Calculated properties

Formula	Symmetry	System	Method	Remark	Result
vysotskite (PdS)	P42/m	electrons	HSE06 + spin-orbit coupling	-	thermoelectric power at 300 K and a carrier density of 1e+18 cm⁻³ -399 μV K⁻¹; thermoelectric power at 300 K and a carrier density of 1e+19 cm⁻³ -209 μV K⁻¹; thermoelectric power at 300 K and a carrier density of 1e+20 cm⁻³ -65 μV K⁻¹
YScN2	P4/mmm	electrons	r²SCAN + spin-orbit coupling	The undoped crystal's own electrons and holes change the coefficient by 10 μV/K or more up to 10¹⁸ per cm³ at 600 K and up to 10¹⁹ at 900 K, and the second set's often at heavier doping and lower temperature too. Those values hang on the gap, and on giving electrons and holes the same relaxation time. r2SCAN usually makes a gap too narrow. HSE06 gives these bands a gap of 0.97 eV	thermoelectric power at 300 K and a carrier density of 1e+18 cm⁻³ -446 μV K⁻¹; thermoelectric power at 300 K and a carrier density of 1e+19 cm⁻³ -252 μV K⁻¹; thermoelectric power at 300 K and a carrier density of 1e+20 cm⁻³ -92 μV K⁻¹; thermoelectric power at 300 K and a carrier density of 1e+21 cm⁻³ -24 μV K⁻¹
CaB$_{2}$O(OH)$_{6}$·2H$_{2}$O	P$\bar{1}$	CB electrons	HSE06 + spin-orbit coupling	-	thermoelectric power at 300 K and a carrier density of 1e+18 cm⁻³ -417 μV K⁻¹; thermoelectric power at 300 K and a carrier density of 1e+19 cm⁻³ -225 μV K⁻¹; thermoelectric power at 300 K and a carrier density of 1e+20 cm⁻³ -75 μV K⁻¹
AgCSO$_{3}$F$_{3}$	R$\bar{3}$	hole transport	HSE06 + spin-orbit coupling	-	thermoelectric power at 300 K and a carrier density of 1e+18 cm⁻³ 681 μV K⁻¹; thermoelectric power at 300 K and a carrier density of 1e+19 cm⁻³ 482 μV K⁻¹; thermoelectric power at 300 K and a carrier density of 1e+20 cm⁻³ 285 μV K⁻¹; thermoelectric power at 300 K and a carrier density of 1e+21 cm⁻³ 98 μV K⁻¹
LiBa$_{2}$AlS$_{4}$	P2$_{1}$/m	hole transport	HSE06 + spin-orbit coupling	-	thermoelectric power at 300 K and a carrier density of 1e+18 cm⁻³ 555 μV K⁻¹; thermoelectric power at 300 K and a carrier density of 1e+19 cm⁻³ 359 μV K⁻¹; thermoelectric power at 300 K and a carrier density of 1e+20 cm⁻³ 176 μV K⁻¹; thermoelectric power at 300 K and a carrier density of 1e+21 cm⁻³ 43 μV K⁻¹
LaI$_{3}$	Cmcm	hole transport	HSE06 + spin-orbit coupling	-	thermoelectric power at 300 K and a carrier density of 1e+18 cm⁻³ 447 μV K⁻¹; thermoelectric power at 300 K and a carrier density of 1e+19 cm⁻³ 256 μV K⁻¹; thermoelectric power at 300 K and a carrier density of 1e+20 cm⁻³ 98 μV K⁻¹; thermoelectric power at 300 K and a carrier density of 1e+21 cm⁻³ 30 μV K⁻¹
NaTl-type LiGa	-	CB electrons	HSE06 + spin-orbit coupling	-	thermoelectric power at 300 K and a carrier density of 1e+18 cm⁻³ -2 μV K⁻¹; thermoelectric power at 300 K and a carrier density of 1e+19 cm⁻³ -3 μV K⁻¹; thermoelectric power at 300 K and a carrier density of 1e+20 cm⁻³ -11 μV K⁻¹; thermoelectric power at 300 K and a carrier density of 1e+21 cm⁻³ -43 μV K⁻¹
Ba$_{3}$(AsO$_{4}$)$_{2}$	R$\bar{3}$m	hole transport	HSE06 + spin-orbit coupling	-	thermoelectric power at 300 K and a carrier density of 1e+18 cm⁻³ 703 μV K⁻¹; thermoelectric power at 300 K and a carrier density of 1e+19 cm⁻³ 505 μV K⁻¹; thermoelectric power at 300 K and a carrier density of 1e+20 cm⁻³ 311 μV K⁻¹; thermoelectric power at 300 K and a carrier density of 1e+21 cm⁻³ 141 μV K⁻¹
AgCuIn$_{2}$S$_{4}$	I$\bar{4}$	CB electrons	r²SCAN + spin-orbit coupling	The undoped crystal's own electrons and holes change the coefficient by 10 μV/K or more up to 10¹⁸ per cm³ at 600 K and up to 10¹⁹ at 900 K, and the second set's often at heavier doping and lower temperature too. Those values hang on the gap, and on giving electrons and holes the same relaxation time. r2SCAN usually makes a gap too narrow. HSE06 gives these bands a gap of 1.26 eV	thermoelectric power at 300 K and a carrier density of 1e+18 cm⁻³ -208 μV K⁻¹; thermoelectric power at 300 K and a carrier density of 1e+19 cm⁻³ -73 μV K⁻¹; thermoelectric power at 300 K and a carrier density of 1e+20 cm⁻³ -25 μV K⁻¹
Zr3Pd4As4	Pm	electrons	r²SCAN + spin-orbit coupling	The undoped crystal's own electrons and holes change the coefficient by 10 μV/K or more up to 10²¹ per cm³ at 300 K, up to 10²¹ at 600 K and up to 10²¹ at 900 K, and the second set's often at heavier doping and lower temperature too. Those values, of which some even have their sign reversed, hang on the overlap, and on giving electrons and holes the same relaxation time. r2SCAN can close a real gap. HSE06 gives these bands no gap	thermoelectric power at 300 K and a carrier density of 1e+18 cm⁻³ -3 μV K⁻¹; thermoelectric power at 300 K and a carrier density of 1e+19 cm⁻³ -3 μV K⁻¹; thermoelectric power at 300 K and a carrier density of 1e+20 cm⁻³ -6 μV K⁻¹; thermoelectric power at 300 K and a carrier density of 1e+21 cm⁻³ -16 μV K⁻¹
CdZn4O5	I-4m2	holes	r²SCAN + spin-orbit coupling	The undoped crystal's own electrons and holes change the coefficient by 10 μV/K or more up to 10¹⁸ per cm³ at 600 K and up to 10¹⁹ at 900 K, and the second set's often at heavier doping and lower temperature too. Those values, of which some even have their sign reversed, hang on the gap, and on giving electrons and holes the same relaxation time. r2SCAN usually makes a gap too narrow. HSE06 gives these bands a gap of 1.88 eV	thermoelectric power at 300 K and a carrier density of 1e+18 cm⁻³ 672 μV K⁻¹; thermoelectric power at 300 K and a carrier density of 1e+19 cm⁻³ 475 μV K⁻¹; thermoelectric power at 300 K and a carrier density of 1e+20 cm⁻³ 285 μV K⁻¹; thermoelectric power at 300 K and a carrier density of 1e+21 cm⁻³ 113 μV K⁻¹
Bi3AlO6	Cmc21	electrons	r²SCAN + spin-orbit coupling	-	thermoelectric power at 300 K and a carrier density of 1e+18 cm⁻³ -622 μV K⁻¹; thermoelectric power at 300 K and a carrier density of 1e+19 cm⁻³ -424 μV K⁻¹; thermoelectric power at 300 K and a carrier density of 1e+20 cm⁻³ -230 μV K⁻¹; thermoelectric power at 300 K and a carrier density of 1e+21 cm⁻³ -58 μV K⁻¹
ErAgSi	P$\bar{6}$2m	CB electrons	r²SCAN + spin-orbit coupling	The undoped crystal's own electrons and holes change the coefficient by 10 μV/K or more up to 10²⁰ per cm³ at 300 K, up to 10²¹ at 600 K and up to 10²¹ at 900 K, and the second set's often at heavier doping and lower temperature too. Those values hang on the overlap, and on giving electrons and holes the same relaxation time. r2SCAN can close a real gap. In the DFT code and without spin-orbit coupling, HSE06 gives these bands no gap	thermoelectric power at 300 K and a carrier density of 1e+18 cm⁻³ -16 μV K⁻¹; thermoelectric power at 300 K and a carrier density of 1e+19 cm⁻³ -16 μV K⁻¹; thermoelectric power at 300 K and a carrier density of 1e+20 cm⁻³ -17 μV K⁻¹; thermoelectric power at 300 K and a carrier density of 1e+21 cm⁻³ -12 μV K⁻¹
BaSrCaWO6	P-1	electrons	HSE06 + spin-orbit coupling	-	thermoelectric power at 300 K and a carrier density of 1e+18 cm⁻³ -580 μV K⁻¹; thermoelectric power at 300 K and a carrier density of 1e+19 cm⁻³ -383 μV K⁻¹; thermoelectric power at 300 K and a carrier density of 1e+20 cm⁻³ -202 μV K⁻¹; thermoelectric power at 300 K and a carrier density of 1e+21 cm⁻³ -76 μV K⁻¹
ordered Cd$_{0.5}$Zn$_{0.5}$O	P$\bar{4}$m2	CB electrons	r²SCAN + spin-orbit coupling	The undoped crystal's own electrons and holes change the coefficient by 10 μV/K or more up to 10¹⁸ per cm³ at 600 K and up to 10¹⁹ at 900 K, and the second set's often at heavier doping and lower temperature too. Those values hang on the gap, and on giving electrons and holes the same relaxation time. r2SCAN usually makes a gap too narrow. HSE06 gives these bands a gap of 1.44 eV	thermoelectric power at 300 K and a carrier density of 1e+18 cm⁻³ -204 μV K⁻¹; thermoelectric power at 300 K and a carrier density of 1e+19 cm⁻³ -73 μV K⁻¹; thermoelectric power at 300 K and a carrier density of 1e+20 cm⁻³ -26 μV K⁻¹
Li$_{2}$BeH$_{4}$	P2$_{1}$/c	CB electrons	r²SCAN + spin-orbit coupling	-	thermoelectric power at 300 K and a carrier density of 1e+18 cm⁻³ -452 μV K⁻¹; thermoelectric power at 300 K and a carrier density of 1e+19 cm⁻³ -259 μV K⁻¹; thermoelectric power at 300 K and a carrier density of 1e+20 cm⁻³ -100 μV K⁻¹; thermoelectric power at 300 K and a carrier density of 1e+21 cm⁻³ -25 μV K⁻¹
Zn(IO$_{3}$)$_{2}$	P2$_{1}$	CB electrons	r²SCAN + spin-orbit coupling	-	thermoelectric power at 300 K and a carrier density of 1e+18 cm⁻³ -670 μV K⁻¹; thermoelectric power at 300 K and a carrier density of 1e+19 cm⁻³ -471 μV K⁻¹; thermoelectric power at 300 K and a carrier density of 1e+20 cm⁻³ -275 μV K⁻¹; thermoelectric power at 300 K and a carrier density of 1e+21 cm⁻³ -91 μV K⁻¹
Ca3Ga3TaSi2O14	P321	holes	r²SCAN + spin-orbit coupling	The holes are so heavy that they may hop rather than move in bands, which the calculation assumes	thermoelectric power at 300 K and a carrier density of 1e+18 cm⁻³ 816 μV K⁻¹; thermoelectric power at 300 K and a carrier density of 1e+19 cm⁻³ 618 μV K⁻¹; thermoelectric power at 300 K and a carrier density of 1e+20 cm⁻³ 420 μV K⁻¹; thermoelectric power at 300 K and a carrier density of 1e+21 cm⁻³ 222 μV K⁻¹
KMgBO$_{3}$	P2$_{1}$3	CB electrons	r²SCAN + spin-orbit coupling	-	thermoelectric power at 300 K and a carrier density of 1e+18 cm⁻³ -413 μV K⁻¹; thermoelectric power at 300 K and a carrier density of 1e+19 cm⁻³ -222 μV K⁻¹; thermoelectric power at 300 K and a carrier density of 1e+20 cm⁻³ -74 μV K⁻¹
NaCa$_{4}$(BO$_{3}$)$_{3}$	Ama2	hole transport	HSE06 + spin-orbit coupling	The holes are so heavy that they may hop rather than move in bands, which the calculation assumes	thermoelectric power at 300 K and a carrier density of 1e+18 cm⁻³ 741 μV K⁻¹; thermoelectric power at 300 K and a carrier density of 1e+19 cm⁻³ 542 μV K⁻¹; thermoelectric power at 300 K and a carrier density of 1e+20 cm⁻³ 344 μV K⁻¹; thermoelectric power at 300 K and a carrier density of 1e+21 cm⁻³ 141 μV K⁻¹
CaAg$_{2}$SiTe$_{4}$	I$\bar{4}$2m	hole transport	r²SCAN + spin-orbit coupling	-	thermoelectric power at 300 K and a carrier density of 1e+18 cm⁻³ 492 μV K⁻¹; thermoelectric power at 300 K and a carrier density of 1e+19 cm⁻³ 297 μV K⁻¹; thermoelectric power at 300 K and a carrier density of 1e+20 cm⁻³ 133 μV K⁻¹; thermoelectric power at 300 K and a carrier density of 1e+21 cm⁻³ 52 μV K⁻¹
Cu4Mo5O17	P-1	electrons	HSE06 + spin-orbit coupling	The electrons are so heavy that they may hop rather than move in bands, which the calculation assumes	thermoelectric power at 300 K and a carrier density of 1e+18 cm⁻³ -669 μV K⁻¹; thermoelectric power at 300 K and a carrier density of 1e+19 cm⁻³ -470 μV K⁻¹; thermoelectric power at 300 K and a carrier density of 1e+20 cm⁻³ -273 μV K⁻¹; thermoelectric power at 300 K and a carrier density of 1e+21 cm⁻³ -82 μV K⁻¹
SrSnO$_{3}$	R$\bar{3}$c	hole transport	r²SCAN + spin-orbit coupling	-	thermoelectric power at 300 K and a carrier density of 1e+18 cm⁻³ 683 μV K⁻¹; thermoelectric power at 300 K and a carrier density of 1e+19 cm⁻³ 485 μV K⁻¹; thermoelectric power at 300 K and a carrier density of 1e+20 cm⁻³ 291 μV K⁻¹; thermoelectric power at 300 K and a carrier density of 1e+21 cm⁻³ 125 μV K⁻¹
Ca$_{3}$Sn$_{2}$O$_{7}$	Cmc2$_{1}$	hole transport	r²SCAN + spin-orbit coupling	The holes are so heavy that they may hop rather than move in bands, which the calculation assumes	thermoelectric power at 300 K and a carrier density of 1e+18 cm⁻³ 789 μV K⁻¹; thermoelectric power at 300 K and a carrier density of 1e+19 cm⁻³ 590 μV K⁻¹; thermoelectric power at 300 K and a carrier density of 1e+20 cm⁻³ 392 μV K⁻¹; thermoelectric power at 300 K and a carrier density of 1e+21 cm⁻³ 197 μV K⁻¹